Computed values

Crystal; Case; Method; net Bader charge on Zn in the ground state [e]; Shift in the QTAIM atomic charge of Zn from its value in the defect-free crystal [e]
ZnO; Zn self-interstitial next to S incorporated on the O sublattice, charge +2, atom: Zn with 5 O at 2.01 to 2.51 Å, 1 S at 2.40 Å and 6 Zn at 2.46 to 2.69 Å, part of the defect; r2SCAN meta-GGA; 1.17; -0.10